DFT results

zinc-blende GeSi, Er on Ge's site, ordered model, charge +1, Er relaxed off the site, no free-carrier scattering by r²SCAN + T-matrix and Boltzmann transport (remark: this method missed its lab check on dopants that give free carriers; the real, disordered material conducts heat much less well; sensitive to a small gap between the defect's levels) => k_L (300 K, defect conc. 1e17 cm⁻³) 125 W/(m K), k_L (300 K, defect conc. 1e18 cm⁻³) 112 W/(m K), phonon contribution to the thermal conductivity at 300 K with 1 × 10¹⁹ defects per cm³ 71.1 W/(m K), k_ph (300 K, defect conc. 1e20 cm⁻³) 27.8 W/(m K)
ZB InP, Au_i, q = +1, without phonon-carrier scattering by HSE06 (partly with r²SCAN force constants) + T-matrix and Boltzmann transport (remark: the same calculation in r2SCAN missed its lab check on dopants that give free carriers; the defect's scattering is probably a little low; rough, as an atom is too loosely held to be harmonic) => k_L (300 K, defect conc. 1e17 cm⁻³) 70.3 W/(m K), k_L (300 K, defect conc. 1e18 cm⁻³) 61.9 W/(m K), phonon contribution to the thermal conductivity at 300 K with 1 × 10¹⁹ defects per cm³ 38.9 W/(m K), k_ph (300 K, defect conc. 1e20 cm⁻³) 16.3 W/(m K)
ZnInGaO4 (R3m), Fe on Zn's site, ordered model, charge +1, 5 unpaired electrons, no free-carrier scattering, 1e20 defects/cm³ by HSE06 (partly with r²SCAN force constants) + T-matrix and Boltzmann transport (remark: the same calculation in r2SCAN missed its lab check on dopants that give free carriers; the defect's scattering is probably a little low; leaves out scattering by the defect's spin or reorientation; the real, disordered material conducts heat much less well) => lattice thermal conductivity along the c axis at 300 K 17.3 W/(m K)
3C-SiC (F-43m), Re on C's site, charge +1, 2 unpaired electrons, Re relaxed off the site, no free-carrier scattering by r²SCAN + T-matrix and Boltzmann transport (remark: this method missed its lab check on dopants that give free carriers; the defect's scattering is probably a little low; leaves out scattering by the defect's spin or reorientation) => k_L (300 K, defect conc. 1e17 cm⁻³) 498 W/(m K), k_L (300 K, defect conc. 1e18 cm⁻³) 462 W/(m K), phonon contribution to the thermal conductivity at 300 K with 1 × 10¹⁹ defects per cm³ 335 W/(m K), k_ph (300 K, defect conc. 1e20 cm⁻³) 135 W/(m K)
alpha-Ga2O3 (R-3c), Mn on Ga's site, charge +1, 3 unpaired electrons, no free-carrier scattering, 1e20 defects/cm³ by HSE06 (partly with r²SCAN force constants) + T-matrix and Boltzmann transport (remark: the same calculation in r2SCAN missed its lab check on dopants that give free carriers; the defect's scattering is probably a little low; leaves out scattering by the defect's spin or reorientation) => 300 K lattice thermal conductivity k_⊥c 13.7 W/(m K), lattice thermal conductivity along the c axis at 300 K 15.1 W/(m K)
B4 ZnO, C_i, charge state +1, 1 unpaired electron, free-carrier scattering neglected, directionally averaged by HSE06 (partly with r²SCAN force constants) + T-matrix and Boltzmann transport (remark: the same calculation in r2SCAN missed its lab check on dopants that give free carriers; the defect's scattering is probably a little low; leaves out scattering by the defect's spin or reorientation; from a small supercell, whose images affect the defect strongly; rough, as an atom is too loosely held to be harmonic) => k_L (300 K, defect conc. 1e17 cm⁻³) 54.1 W/(m K), k_L (300 K, defect conc. 1e18 cm⁻³) 53.7 W/(m K), phonon contribution to the thermal conductivity at 300 K with 1 × 10¹⁹ defects per cm³ 50.0 W/(m K), k_ph (300 K, defect conc. 1e20 cm⁻³) 35.0 W/(m K), lattice part of the thermal conductivity at 300 K with 1 × 10²¹ defects per cm³ 15.4 W/(m K)
BN (#216), C_i, net charge -1, 1 unpaired e⁻, 1E20 defects/cc, free-carrier scattering omitted by r²SCAN + T-matrix and Boltzmann transport (remark: this method missed its lab check on dopants that give free carriers; the defect's scattering is probably a little low; leaves out scattering by the defect's spin or reorientation) => lattice thermal conductivity κ_L at 300 K for a boundary mean free path of 20 nm 54.6 W/(m K), lattice thermal conductivity κ_L at 300 K for a boundary mean free path of 100 nm 129 W/(m K), lattice thermal conductivity κ_L at 300 K for a boundary mean free path of 1000 nm 230 W/(m K)
monoclinic ZrO2 (#14), C_O, threefold-coordinated O site, -2 charge state, free-carrier scattering neglected, directionally averaged by HSE06 (partly with r²SCAN force constants) + T-matrix and Boltzmann transport (remark: the same calculation in r2SCAN missed its lab check on dopants that give free carriers; the defect's scattering is probably a little low; the host's anharmonic force constants fit less well than usual) => k_L (300 K, defect conc. 1e17 cm⁻³) 10.6 W/(m K), k_L (300 K, defect conc. 1e18 cm⁻³) 10.6 W/(m K), phonon contribution to the thermal conductivity at 300 K with 1 × 10¹⁹ defects per cm³ 10.4 W/(m K), k_ph (300 K, defect conc. 1e20 cm⁻³) 9.16 W/(m K), lattice part of the thermal conductivity at 300 K with 1 × 10²¹ defects per cm³ 5.60 W/(m K)
AlSb (F-43m), vacancy on Sb's site, charge +1, no free-carrier scattering, 1e20 defects/cm³ by r²SCAN + T-matrix and Boltzmann transport (remark: this method missed its lab check on dopants that give free carriers; the defect's scattering is probably a little low; a lower structure may have been missed; this charge state may not be the stable one) => lattice thermal conductivity κ_L at 300 K for a boundary mean free path of 20 nm 3.27 W/(m K), lattice thermal conductivity κ_L at 300 K for a boundary mean free path of 100 nm 5.24 W/(m K), lattice thermal conductivity κ_L at 300 K for a boundary mean free path of 1000 nm 8.05 W/(m K)
alpha-Al2O3 (R-3c), interstitial F, charge +1, no free-carrier scattering, 1e20 defects/cm³, averaged over directions by r²SCAN + T-matrix and Boltzmann transport (remark: this method missed its lab check on dopants that give free carriers; the defect's scattering is probably a little low; may not be converged in the phonon mesh) => lattice thermal conductivity κ_L at 300 K for a boundary mean free path of 20 nm 11.0 W/(m K), lattice thermal conductivity κ_L at 300 K for a boundary mean free path of 100 nm 17.1 W/(m K), lattice thermal conductivity κ_L at 300 K for a boundary mean free path of 1000 nm 24.6 W/(m K)
wurtzite GaN (#186), Pt_Ga, 1 × 10^20 defects per cm^3, each with charge -1 and 2 unpaired electrons, no scattering by free carriers, mean over crystal directions by PBEsol (partly with r²SCAN force constants) + T-matrix and Boltzmann transport (remark: the same calculation in r2SCAN missed its lab check on dopants that give free carriers; the defect's scattering is probably a little low; leaves out scattering by the defect's spin or reorientation) => lattice thermal conductivity at 300 K with defect scattering from force-constant changes only 72.7 W/(m K)
bixbyite In2O3 (#206), La_In, In(C2) site, q = +2, without phonon-carrier scattering by HSE06 (partly with r²SCAN force constants) + T-matrix and Boltzmann transport (remark: the same calculation in r2SCAN missed its lab check on dopants that give free carriers; the defect's scattering is probably a little low) => k_L (300 K, defect conc. 1e17 cm⁻³) 12.7 W/(m K), k_L (300 K, defect conc. 1e18 cm⁻³) 12.7 W/(m K), phonon contribution to the thermal conductivity at 300 K with 1 × 10¹⁹ defects per cm³ 11.9 W/(m K), k_ph (300 K, defect conc. 1e20 cm⁻³) 8.47 W/(m K)
sphalerite ZnSe, C_Se, 1×10²⁰ cm⁻³ of defects in the -2 charge state, neglecting phonon-carrier scattering by r²SCAN + T-matrix and Boltzmann transport (remark: this method missed its lab check on dopants that give free carriers; the defect's scattering is probably a little low) => lattice thermal conductivity κ_L at 300 K for a boundary mean free path of 20 nm 3.31 W/(m K), lattice thermal conductivity κ_L at 300 K for a boundary mean free path of 100 nm 6.26 W/(m K), lattice thermal conductivity κ_L at 300 K for a boundary mean free path of 1000 nm 10.5 W/(m K)
monoclinic HfO2, Cr_Hf, charge state -1, 3 unpaired electrons, free-carrier scattering neglected, directionally averaged by PBEsol (partly with r²SCAN force constants) + T-matrix and Boltzmann transport (remark: the same calculation in r2SCAN missed its lab check on dopants that give free carriers; the defect's scattering is probably a little low; leaves out scattering by the defect's spin or reorientation; the host's anharmonic force constants fit less well than usual) => k_L (300 K, defect conc. 1e17 cm⁻³) 13.1 W/(m K), k_L (300 K, defect conc. 1e18 cm⁻³) 13.1 W/(m K), phonon contribution to the thermal conductivity at 300 K with 1 × 10¹⁹ defects per cm³ 13.0 W/(m K), k_ph (300 K, defect conc. 1e20 cm⁻³) 11.8 W/(m K), lattice part of the thermal conductivity at 300 K with 1 × 10²¹ defects per cm³ 7.69 W/(m K)
β-Si3N4, K_Si, 1×10²⁰ cm⁻³ defects in the -3 charge state, K displaced on relaxation into an interstitial–vacancy-like pair, without phonon–carrier scattering by HSE06 (partly with r²SCAN force constants) + T-matrix and Boltzmann transport (remark: the same calculation in r2SCAN missed its lab check on dopants that give free carriers; the defect's scattering is probably a little low; this method makes the pure crystal's conductivity far too high; rough, as a distortion around the defect is nearly unstable) => 300 K lattice thermal conductivity k_⊥c 63.0 W/(m K), lattice thermal conductivity along the c axis at 300 K 104 W/(m K)
rock-salt MgO, Pd_Mg, 1×10²⁰ cm⁻³ of defects in the +2 charge state, neglecting phonon-carrier scattering by HSE06 (partly with r²SCAN force constants) + T-matrix and Boltzmann transport (remark: the same calculation in r2SCAN missed its lab check on dopants that give free carriers; the defect's scattering is probably a little low) => lattice thermal conductivity at 300 K with defect scattering from force-constant changes only 47.8 W/(m K)